Simulation summary

We ran r2SCAN+rVV10 on a free-standing (001) film of 6 cation layers cut from monoclinic (P21/c) Hf0.5Zr0.5O2 (Hf and Zr in alternate planes, 2×1 cell, bare, doped with 1 La for Hf and 1 F for O per 53 Å² cell, dopants in the outermost cation layer at the face with the lower vacuum level before doping) (remark: not checked against measurements) and found that its E_sol(La), hexagonal La₂O₃ and HF consumed, monoclinic HfO₂ and H₂O released is -2.873 eV per La and its vacuum-level offset relative to its undoped value (high-E_vac face minus low-E_vac face, labelled prior to doping) is 0.93 eV.

We ran one-shot HSE06 on r2SCAN+rVV10 orbitals and geometries on a slab model of the tetragonal ZrO₂ (101) surface (P42/nmc, free-standing, 6 cation layers) (indexed on a 3.6 × 3.6 × 5.2 Å cell, with 2 H2O taken up on each face, doped with 1 La for Zr and 1 interstitial H per 45 Å² cell, dopants in the middle layers) (remark: not checked against measurements) and found that its solution energy relative to hexagonal La₂O₃, H₂O and monoclinic ZrO₂ is 0.106 eV per La.